OFR2 gives Mg₂ZnS₂Se [I4mm, No. 107] a formation energy of -1.15 eV per atom. WC gives FeSO4 [C2/c] (remark: doubtful: it includes the strain energy of another functional's geometry) a formation energy of -1.16 eV per atom. Experimentally, FeSO4 (phase not stated) has a formation enthalpy of -220.5 kcal/mol (298 K). LDA predicts that CAtN [R3m, No. 160] has a formation energy of 0.55 eV per atom. MACE-MPA-0 (machine-learned potential) predicts that ZnPtO₃ [Cmmm, No. 65] has a formation energy of -0.95 eV per atom. HSE06 gives Sr₂Ca₂PBiO [I4mm, No. 107] a formation energy of -1.71 eV per atom. PBEsol predicts that UNi₄Al [F4̄3m, No. 216] has a formation energy of -0.33 eV per atom. PET-OMAD-S (machine-learned potential) predicts that MgPb₃Se₄ [P4̄3m, No. 215] has a formation energy of -0.49 eV per atom. SevenNet-l3i5 (machine-learned potential) gives Sc₂CoSiGe [C2/m, No. 12] a formation energy of -0.87 eV per atom. r²SCAN gives NiAg₂Cu₅ [Pmmm, No. 47] a formation energy of 0.14 eV per atom. BEEF-vdW gives PtCo₅Al₆ [Cmmm, No. 65] a formation energy of -0.64 eV per atom. HSE06 gives LaFe₂Ga [P6₃/mmc, No. 194] (remark: doubtful: it includes the strain energy of another functional's geometry) a formation energy of 0.11 eV per atom. RPA@r2SCAN gives La₂Ir [R3̄m, No. 166] (remark: doubtful: it includes the strain energy of another functional's geometry) a formation energy of -0.46 eV per atom. r²SCAN predicts that MnPt₂Pd₈ [C2/m, No. 12] (ferromagnetically ordered) (remark: doubtful) has a formation energy of -0.17 eV per atom. PET-MAD-S 1.6 (machine-learned potential) gives Na3SiH7 [P4/mbm] a formation energy of -0.14 eV per atom. rev-vdW-DF2 gives C₂BiO₃ [C2/m, No. 12] a formation energy of -0.94 eV per atom. PBEsol predicts that cubic antiperovskite Na₃SeH has a formation energy of -0.69 eV per atom.